{"formula": "Al diffusion along the coincidence interface of Cu(111) with two sheets of graphene", "case": "graphene strained by -1.5% and -1.5% to fit a 12:13 surface-cell match at 16.1° rotation", "xc": "RPBE+D4", "remark": "the same calculation in r2SCAN missed its lab check; an idealized interface; its electronic state is unsure; its dispersion energy is unsure", "energy of the Al interstitial or interstitialcy above the most stable state of Al there [eV]": 1.23}